Simulation summary

unmodified copper (100), ordered monolayer of the carboxylic acid C11H5F17O2 (R-COOH → RCOO* + ½ H2, R = 1H,1H,2H,2H-perfluorodecyl), 2.63 molecules per nm², 1 per cell
functional: optB88-vdW on rev-vdW-DF2 geometries
remark: not checked against measurements
reaction energy per molecule (from the uncoated surface and the gas, negative if favourable): -2.11 eV